the reaction (CH3)3CNH2* → (CH3)3CNH* + H* on Mo(110) precovered with 2.3 (EtCp) per nm², 1.75 nm² cell by harmonic transition-state theory on optB88-vdW//rev-vdW-DF2 (remark: the same calculation in rev-vdW-DF2 missed its lab check on clean surfaces' barriers; may be too fast, as any rise to the separated fragments isn't counted) -> log10 of the forward rate constant in s⁻¹ (200 °C) 6.1, log10 of the forward rate constant in s⁻¹ (300 °C) 7.2, log10 of the forward rate constant in s⁻¹ (400 °C) 8.1
reaction Ir(MeCp)(chd)* → Ir(chd)* + (MeCp)* on Ir(111) precovered with 5.6 CO per nm², 1.61 nm² cell, chd: 1,3-cyclohexadiene by harmonic transition-state theory on r2SCAN+rVV10//rev-vdW-DF2 (remark: the same calculation in rev-vdW-DF2 missed its lab check on clean surfaces' barriers; includes a transfer of charge that depends on the cell, and is probably overstated; DFT didn't follow the whole path) -> log10 of the forward rate constant in s⁻¹ (200 °C) 4.5, log10 of the forward rate constant in s⁻¹ (300 °C) 5.8, log10 of the forward rate constant in s⁻¹ (400 °C) 6.8
reaction Ru(Me-amd)2(CO)2* → Ru(Me-amd)2(CO)* + CO* on Ru(10-15) precovered with 5.9 Al per nm², 1.69 nm² cell, Me-amd: N,N'-dimethylacetamidinate by harmonic transition-state theory on r2SCAN+rVV10//rev-vdW-DF2 (remark: the same calculation in rev-vdW-DF2 missed its lab check on clean surfaces' barriers; only an estimate, as no saddle converged; may be too fast, as any rise to the separated fragments isn't counted; further bonds break past the saddle) -> log10 of the forward rate constant in s⁻¹ (200 °C) 9.1, log10 of the forward rate constant in s⁻¹ (300 °C) 9.9, log10 of the forward rate constant in s⁻¹ (400 °C) 10.5, log10 of the reaction probability per collision from the gas (300 °C) 0.0
acac* + N2H4* → Hacac* + NH2NH* on Rh(100), Hacac: acetylacetone (enol), acac: acetylacetonate by harmonic transition-state theory on RPBE//rev-vdW-DF2 (remark: a lower minimum lies just before the saddle) -> log10 of the forward rate constant in s⁻¹ (200 °C, per site at unit coverages) 7.0, log10 of the forward rate constant in s⁻¹ (300 °C, per site at unit coverages) 7.9, log10 of the forward rate constant in s⁻¹ (400 °C, per site at unit coverages) 8.5